orthorhombic Ce2N2Cl5 [Cmmm], at 4 GPa by PBEsol (remark: doubtful) -> density of states N(E) averaged over approximately EF ± 0.2 eV 0.804 states/eV per atom